Computed values

Formula; Symmetry; Theory; Electron mass (at 19° from [110]) [m_e]; Electron mass (at 6° from [1−1−1]) [m_e]; Electron mass (at 10° from [101]) [m_e]
K(O₂)₄; No. 1; r2SCAN+rVV10; 1.8; 6.1; 11